{"compound": "MoTcBr7", "space_group": "P-1, #2", "method": "r2SCAN+rVV10", "crystal density [g/cm3]": 4.84, "energy relative to the most stable decomposition products [meV/atom]": 4, "cohesive energy (E_coh) [eV per atom]": 3.21}
{"compound": "MgNb2N4", "space_group": "P4122, #91", "method": "DFT-r2SCAN", "crystal density [g/cm3]": 5.29, "energy relative to the most stable decomposition products [meV/atom]": 118, "cohesive energy (E_coh) [eV per atom]": 5.89}
{"compound": "Mg3Au2Al5", "space_group": "C2", "method": "DFT-r2SCAN", "crystal density [g/cm3]": 5.45, "energy relative to the most stable decomposition products [meV/atom]": 23, "cohesive energy (E_coh) [eV per atom]": 3.30, "DOS at EF [per eV per atom]": 0.23}
{"compound": "Ag2InGe", "space_group": "Cmcm", "system": "no spin", "method": "DFT-r2SCAN", "crystal density [g/cm3]": 8.27, "cohesive energy (E_coh) [eV per atom]": 3.01, "DOS at EF [per eV per atom]": 0.229}